Simulation summary

We ran r2SCAN meta-GGA on tetragonal SrPd₂Al₂ in I4/mmm, tetragonal and found that its hyperbolic bandwidth is 0.00 eV, its C* is 16, its L* is 89, its CIELAB a* is -4, its b* color value (+ yellow, − blue) is 16 and its smallest principal plasma frequency ħω_p is 5.48 eV.

We ran r2SCAN+rVV10 on orthorhombic InSi₂P (120) in Pmn2₁, orthorhombic and found that its surface energy per unit area is 1.05 J/m².

We ran r2SCAN meta-GGA on BaSiO3 in P63/mmc and found that its modulus of elasticity in shear is 44 GPa and its E-modulus is 116 GPa.

When cubic Ac₂MgIn (110) in Fm3̄m, cubic is calculated with DFT (PBEsol), the work function is 3.29 eV.